First-principles data

SrCu2O2 [I41/amd] / r2SCAN, averaged at 300 K / mean hole effective mass m_h*: 1.85 m0
silver zinc gallium telluride AgZnGaTe₃ [C222₁] / r2SCAN+rVV10, averaged at 300 K / mean hole effective mass m_h*: 0.51 m0
chromium sulfide bromide [Pmmn] / r2SCAN+rVV10, averaged at 300 K / mean hole effective mass m_h*: 1.06 m0
CaNb2O4 [Pbcm] / r2SCAN, averaged at 300 K / mean hole effective mass m_h*: 0.71 m0
thallium orthosilicate [I4₁/a] / r2SCAN, averaged at 300 K / mean hole effective mass m_h*: 1.58 m0
indium(I) chloride [Cmcm] / r2SCAN, averaged at 300 K / mean hole effective mass m_h*: 0.33 m0
Mg4ReN5 [I4/m] / r2SCAN+rVV10, averaged at 300 K / mean hole effective mass m_h*: 0.54 m0
LiAl7Si2N10 [P21] / r2SCAN, averaged at 300 K / mean hole effective mass m_h*: 3.05 m0
2H-WTe2 [P63/mmc] / r2SCAN+rVV10, averaged at 300 K / mean hole effective mass m_h*: 0.69 m0
half-Heusler ZrRhBi / r2SCAN, averaged at 300 K / mean hole effective mass m_h*: 0.53 m0
LuAl3C3 [P63/mmc] / r2SCAN+rVV10, averaged at 300 K / mean hole effective mass m_h*: 0.36 m0
lithium mercury gallium sulfide LiHg₂GaS₄ [I4̄2m] / r2SCAN, averaged at 300 K / mean hole effective mass m_h*: 0.88 m0